Calculated properties

r²SCAN gives an argon interstitial defect in RhSi (space group Pnma, no. 62) (another low site, Ar takes a site of Si and pushes that atom out, Ar next to 6 Rh and 1 Si, host Si displaced off the lattice sites, 0.51 Å from the nearest ideal Si site) a Bader charge on Ar of -0.10 e and a Bader atomic volume of argon of 14.3 Å^3.
r²SCAN+rVV10 gives one Ar atom in LaAlO₃ (amorphous) (at one cell's bottleneck, in a ring of 3 Al, 2 La and 5 O atoms, centred 1.95 Å from the nearest atom of the undisturbed glass, closest contact Ar to O 2.56 Å, at the transition state) (remark: a learned potential made the glass; bonds of the glass change) an Ar Bader charge of -0.04 e, a largest atomic displacement u_max (glass atoms only) of 1.74 angstrom, a strain energy of the glass network of 1.59 eV and a strain energy not recovered on removing the gas of 0.46 eV.
r²SCAN gives interstitial Ar in TaN (space group P-6m2) (most stable site, Ar takes a site of N and pushes that atom out, Ar next to 6 Ta and 4 N, host N displaced off the lattice sites) a Bader charge on Ar of -0.44 e and a Bader atomic volume of argon of 12.0 Å^3.
r²SCAN+rVV10 gives one Ar atom in amorphous Y2Si2O7 (at one cell's lowest site, centred 2.46 Å from the nearest atom of the undisturbed glass, closest contact Ar to O 2.72 Å, at rest) (remark: a learned potential made the glass; bonds of the glass change) an Ar Bader charge of -0.03 e, a largest atomic displacement u_max (glass atoms only) of 2.14 angstrom, a strain energy of the glass network of 0.27 eV and a strain energy not recovered on removing the gas of 0.03 eV.
r²SCAN+rVV10 gives one Ar atom in Sc₂O₃ (amorphous) (at one cell's bottleneck, in a ring of 4 Sc and 4 O atoms, centred 1.98 Å from the nearest atom of the undisturbed glass, closest contact Ar to O 2.38 Å, at the transition state) (remark: a learned potential made the glass; bonds of the glass change; a lower path may be missing) an Ar Bader charge of -0.06 e, a largest atomic displacement u_max (glass atoms only) of 0.90 angstrom, a strain energy of the glass network of 2.31 eV and a strain energy not recovered on removing the gas of 0.15 eV.